Calculated properties

Compound	Symmetry	Case	Method	Remark	Result
Pd5Au2Ag	Pbam	-	DFT (r2SCAN)	-	average DOS within approximately ±0.4 eV of the Fermi level 1.003 states/eV per atom
SrCo2GeN	Cmcm	(100) face, thickness t = 5.8 Å	DFT (r2SCAN)	-	average DOS within approximately ±0.2 eV of the Fermi level 0.728 states/eV per atom
Ba2PdGa2	C2/m	(001) face, thickness t = 10.6 Å	DFT (r2SCAN)	doubtful: it includes the strain energy of another functional's geometry	specific surface energy 0.55 J m-2
NiAl7	Fm-3m	point defect Sn_Al (next to 12 Al), on 1 of 28 sublattice sites	HSE12s	-	average DOS within approximately ±0.4 eV of the Fermi level 0.346 states/eV per atom
CaTlTeI	R3m	sheet, 2L	hybrid DFT (HSE06)	doubtful	valence band maximum below the vacuum level 6.37 eV
MgTiIrGa	F-43m	point defect Nb_Ti, on 1 of 16 sublattice sites	DFT (r2SCAN)	-	a 6.208 Å; average nearest-neighbor distance at the 8-coordinate dopant site 2.710 Å; lattice volume change on a per-atom basis 0.280 %
ScNbC2	P63/mmc	(11-20) surface, 6.4 Å film	BLYP	doubtful: it includes the strain energy of another functional's geometry	specific surface energy 2.34 J m-2
neptunium monosulfide	Fm-3m	(001) face, thickness t = 10.8 Å	DFT (PBEsol)	-	specific surface energy 1.10 J m-2
Sn2HfF8	-	sheet	DFT (PBEsol)	-	valence band maximum below the vacuum level 6.53 eV
V4Cr3Ru	Pmmm	neutral point defect Vac_V (next to 4 Cr and 4 Ru), simulation box of 32 atoms	DFT (r2SCAN)	-	average DOS within approximately ±0.4 eV of the Fermi level 0.817 states/eV per atom
Ba2CoN2	C2/m	-	hybrid DFT (HSE06)	-	calculated E_g 0.00 eV
Y2Pt3PdGa2	P3m1	neutral point defect Ga_Pd, simulation box of 32 atoms	DFT (r2SCAN)	-	average nearest-neighbor outward relaxation at the defect site 0.004 Å; greatest distance moved by any host atom 0.271 Å
Sc2TaBC	C2	-	hybrid DFT (HSE06)	-	calculated E_g 0.00 eV
MnCu3Al6	P3m1	(11-20) face, thickness t = 8.2 Å	hybrid DFT (HSE06)	-	magnetization M 0.36 μB per atom
ZrPtGe	Pnma	(001) face, thickness t = 11.5 Å	DFT (LDA)	doubtful: it includes the strain energy of another functional's geometry	specific surface energy 2.55 J m-2
MgY2Te4	C2/m	(010) face, thickness t = 10.6 Å	rSCAN	-	valence band maximum below the vacuum level 5.41 eV